Simulation summary

Cu₂CoTeO₆ (space group No. 73) by r2SCAN+U+rVV10 → bulk modulus B 171 GPa